First-principles data

| formula | symmetry | method | remark | energy of mixing from KAuSe2 and KAuS2 in the P4/mbm structure [meV/atom] |
|---|---|---|---|---|
| KAuSeS | I4/m | PBEsol+D3 | doubtful: it includes the strain energy of another functional's geometry | 3.122 |
| orthorhombic ordered KAuSe₀.₂₅S₁.₇₅ | Imm2, no. 44 | PBEsol+D3 | doubtful: it includes the strain energy of another functional's geometry | 1.686 |